Calculated properties

Calculations on Sc₂AuAl₃ (#25) with MACE-MPA-0 (machine-learned potential) yield an energy of formation of -0.59 eV per atom.
With DFT-PBEsol, we obtain for BaZn₂GeAs (#107) an energy of formation of -0.48 eV per atom.